SnCa2SiTe6 [Pnma] by r2SCAN => volumetric mass density 4.50 g cm⁻³, energy above the lowest-energy combination of other phases 143 meV per atom, cohesive energy (E_coh) 3.29 eV per atom
Ti2Sc2O7 [C2/m] by HSE06 => computed smallest valence-to-conduction band separation at the same k-point 5.67 eV, volumetric mass density 3.45 g cm⁻³, energy above the lowest-energy combination of other phases 0 meV per atom
K3SiTe3 [C2/m] by r2SCAN => formation energy from the elements -0.99 eV per atom
MnW4Si2 [I4/mcm] by r2SCAN => maximum local moment m_max 2.61 μB, volume magnetization μ0M 0.00 T, magnitude of the spin polarization at the Fermi level 0.00 %, FM stabilisation energy against the most favourable competing order -40 meV per magnetic atom
PdSc3H4 [P4/mmm] by r2SCAN (remark: the crystal is unstable) => ΔE for H2 release 2.04 eV per molecule
Fe14B3F51 [R3] by derived from the RPA on the spins' coupling (on r2SCAN+U's orbitals) => unsigned energy separation between parallel spin alignment and the most energetically favourable other spin arrangement (RPA) 88 meV per magnetic atom
Nb2Ta [I4/mmm], (110) slab by r2SCAN => E_surf 2.31 J/m²
BaV2Sb2 [P-1] by r2SCAN => formation energy from the elements -0.60 eV per atom